DFT results

| crystal | symmetry | functional | distance to the next valence band [eV] |
|---|---|---|---|
| Na3HPo | Pm-3m | r2SCAN | 1.04 |
| Tl2GaPaCl8 | P2/m | r²SCAN+rVV10 | 0.42 |
| ScOsH5 | Cmcm | r2SCAN | 0.08 |
| LaCuCl4 | I41/amd | r²SCAN+rVV10 | 0.00 |
| KBaTaS4 | P21/m | r²SCAN+rVV10 | 0.02 |
| CsCaCuBr4 | P21/m | r²SCAN+rVV10 | 0.02 |
| Na2ZrCl6 | R-3 | r²SCAN+rVV10 | 0.15 |
| K3Zn2HF6 | I4/mmm | r2SCAN | 1.23 |